DFT results

Zr3C2N (P-3m1, trigonal) was studied in DFT-r2SCAN, where its plasma frequency equals 5.2 eV, its rms Fermi velocity equals 0.88 ×10⁶ m/s, its Allen–Dynes logarithmically averaged phonon energy equals 41 meV, its root-mean-square phonon energy ħω_2 weighted by electron–phonon coupling equals 50 meV, its λ⟨ω²⟩ equals 790 meV² and its λ-weighted median phonon energy equals 50 meV.

Within DFT-r2SCAN, titanium monophosphide (P6_3/mmc, hexagonal) is found to have a plasma frequency of 2.9 eV, an rms Fermi velocity of 0.35 ×10⁶ m/s, a total DOS at the Fermi level (both spins) of 0.39 per eV per atom, a total e–ph coupling constant of 0.18, a λ_tr of 0.22 and an energy below which phonons contribute 50% of the transport coupling constant λ_tr of 28 meV.

Within DFT-r2SCAN, V7Si (I4/mmm, tetragonal) is found to have a plasma frequency of 3.8 eV, an rms Fermi velocity of 0.22 ×10⁶ m/s, a total DOS at the Fermi level (both spins) of 1.47 per eV per atom, a total e–ph coupling constant of 1.27, a λ_tr of 1.27 and an energy below which phonons contribute 50% of the transport coupling constant λ_tr of 21 meV.

Au3TiTe4 (P-43m, cubic) was studied in PBEsol + spin-orbit coupling, where its plasma frequency equals 2.4 eV, its rms Fermi velocity equals 0.33 ×10⁶ m/s, its total DOS at the Fermi level (both spins) equals 0.59 per eV per atom, its total e–ph coupling constant equals 0.54, its λ_tr equals 0.53 and its energy below which phonons contribute 50% of the transport coupling constant λ_tr equals 5.8 meV.

Within DFT-r2SCAN, YHfPd4Al2 (P-6m2, hexagonal) is found to have a plasma frequency of 4.7 eV, an rms Fermi velocity of 0.52 ×10⁶ m/s, a total DOS at the Fermi level (both spins) of 0.56 per eV per atom, a total e–ph coupling constant of 0.39, a λ_tr of 0.41 and an energy below which phonons contribute 50% of the transport coupling constant λ_tr of 15 meV.

Ca2Ni12As7 (P-6, hexagonal) was studied in DFT-PBEsol, where its plasma frequency equals 2.5 eV, its rms Fermi velocity equals 0.21 ×10⁶ m/s, its total DOS at the Fermi level (both spins) equals 0.73 per eV per atom, its total e–ph coupling constant equals 0.43, its λ_tr equals 0.45 and its energy below which phonons contribute 50% of the transport coupling constant λ_tr equals 14 meV.

SmPtP (P-6m2, hexagonal) was studied in DFT-r2SCAN, where its a-axis plasma energy equals 4.0 eV and its plasma energy along the c axis equals 3.7 eV.

Al5Ge (Cmmm) was studied in DFT-r2SCAN, where its a-axis plasma energy equals 11 eV, its ω_p (E ∥ b) equals 10 eV and its plasma energy along the c axis equals 11 eV.

DyNiIn2 (Cmcm, orthorhombic) was studied in DFT-r2SCAN, where its plasma frequency equals 3.7 eV, its rms Fermi velocity equals 0.52 ×10⁶ m/s, its total DOS at the Fermi level (both spins) equals 0.40 per eV per atom, its total e–ph coupling constant equals 0.27, its λ_tr equals 0.29 and its energy below which phonons contribute 50% of the transport coupling constant λ_tr equals 11 meV.

Within DFT-r2SCAN, BaIr2GaAs (I4mm, tetragonal) is found to have an a-axis plasma energy of 2.6 eV and a plasma energy along the c axis of 3.7 eV.

Within DFT-r2SCAN, La3SnTe2 (Immm, orthorhombic) is found to have an a-axis plasma energy of 3.0 eV, an ω_p (E ∥ b) of 3.3 eV and a plasma energy along the c axis of 3.2 eV.

Pd2PtAg (Cmmm, orthorhombic) was studied in PBEsol + spin-orbit coupling, where its a-axis plasma energy equals 5.2 eV, its ω_p (E ∥ b) equals 5.2 eV and its plasma energy along the c axis equals 6.5 eV.